{"formula": "Si vacancy plus 2 H atoms near the interface of Si₄O₅N₂ on an Si(001) substrate", "case": "1.0 Å into the Si from interface 1", "xc": "r²SCAN", "remark": "one site in one model; includes a wider rearrangement of the stack; not checked against measurements", "binding energy (positive if bound) relative to 2 separate atoms of interstitial H 5.5 Å into the Si (Fermi level at the VBM of Si) [eV]": 3.46, "binding energy (positive if bound) relative to 2 separate atoms of interstitial H 5.5 Å into the Si (Fermi level at mid-gap of Si) [eV]": 4.39, "binding energy (positive if bound) relative to 2 separate atoms of interstitial H 5.5 Å into the Si (Fermi level at the CBM of Si) [eV]": 4.52}